DFT results

| compound | space group | case | functional | calculated gap at face [eV] |
|---|---|---|---|---|
| CuS2Y(100) surface | Pnma, no. 62 | top layer S, then Y | r2SCAN meta-GGA | 1.90 |